Calculations on CH3NC(CH3)NCH(ads) → CH3NC(CH3)NC(ads) + H(ads) on the Ru(0001) surface with harmonic transition-state theory on r2SCAN+rVV10//rev-vdW-DF2 (remark: the same calculation in rev-vdW-DF2 missed its lab check on barriers) yield a base-10 logarithm of the forward reaction rate constant in s⁻¹ at 200 °C of 8.7, a base-10 logarithm of the forward reaction rate constant in s⁻¹ at 300 °C of 9.5, a base-10 logarithm of the forward reaction rate constant in s⁻¹ at 400 °C of 10.0 and a log10 kb (s⁻¹ per site, unit coverages) at 300 °C of 7.0.

With harmonic transition-state theory on rev-vdW-DF2, we obtain for dissociation of adsorbed SiHOC(CH3)(CHC(CH3)(O)) into adsorbed SiOC(CH3)(CHC(CH3)(O)) and an adsorbed H atom on the (110) surface of Mo (remark: this method missed its lab check on barriers) a base-10 logarithm of the forward reaction rate constant in s⁻¹ at 200 °C of 9.9, a base-10 logarithm of the forward reaction rate constant in s⁻¹ at 300 °C of 10.4, a base-10 logarithm of the forward reaction rate constant in s⁻¹ at 400 °C of 10.8 and a log10 kb (s⁻¹ per site, unit coverages) at 300 °C of 8.5.

With harmonic transition-state theory on optB88-vdW//rev-vdW-DF2, we obtain for the surface dissociation step CH3C(CH3)CH3* + * → CH3C(CH2)CH3* + H* on N/Ti-terminated TiN(100) (remark: the same calculation in rev-vdW-DF2 missed its lab check on barriers; a much lower path may exist) a base-10 logarithm of the forward reaction rate constant in s⁻¹ at 200 °C of 1.1, a base-10 logarithm of the forward reaction rate constant in s⁻¹ at 300 °C of 3.4, a base-10 logarithm of the forward reaction rate constant in s⁻¹ at 400 °C of 5.1 and a log10 kb (s⁻¹ per site, unit coverages) at 300 °C of 6.2.

Calculations on the elementary step CCHCHCCHC* → CCHCHC* + CHC* over the Si termination of C49-TiSi2(021) indexed with a < c < b with harmonic transition-state theory on RPBE//rev-vdW-DF2 yield a base-10 logarithm of the forward reaction rate constant in s⁻¹ at 200 °C of -2.1, a base-10 logarithm of the forward reaction rate constant in s⁻¹ at 300 °C of 0.4, a base-10 logarithm of the forward reaction rate constant in s⁻¹ at 400 °C of 2.2 and a log10 kb (s⁻¹ per site, unit coverages) at 300 °C of 3.6.

With harmonic transition-state theory on RPBE//rev-vdW-DF2, we obtain for the surface dissociation step O2(ad) → 2 O(ad) on rhodium(111) with a pre-existing chlorine coverage of 4.0 atoms per nm² (cell cross-section 1.01 nm^2) a base-10 logarithm of the forward reaction rate constant in s⁻¹ at 200 °C of 10.5, a base-10 logarithm of the forward reaction rate constant in s⁻¹ at 300 °C of 10.9, a base-10 logarithm of the forward reaction rate constant in s⁻¹ at 400 °C of 11.2 and a log10 kb (s⁻¹ per site, unit coverages) at 300 °C of -6.6.

Calculations on the reaction NH3* + O* → NH2* + OH* on Al/Co-terminated CoAl(110) with harmonic transition-state theory on rev-vdW-DF2 (remark: this method missed its lab check on barriers; a lower minimum lies just before the saddle) yield a base-10 logarithm of the per-site forward rate constant in s⁻¹ at 200 °C and unit coverages of 4.1, a base-10 logarithm of the per-site forward rate constant in s⁻¹ at 300 °C and unit coverages of 5.6 and a base-10 logarithm of the per-site forward rate constant in s⁻¹ at 400 °C and unit coverages of 6.6.

With harmonic transition-state theory on rev-vdW-DF2, we obtain for the reaction CH2CHCHCH2O* → CH2CHCHCHO* + H* on Ir(211) (remark: this method missed its lab check on barriers) a base-10 logarithm of the forward reaction rate constant in s⁻¹ at 200 °C of 6.8, a base-10 logarithm of the forward reaction rate constant in s⁻¹ at 300 °C of 7.9, a base-10 logarithm of the forward reaction rate constant in s⁻¹ at 400 °C of 8.6 and a log10 kb (s⁻¹ per site, unit coverages) at 300 °C of 0.6.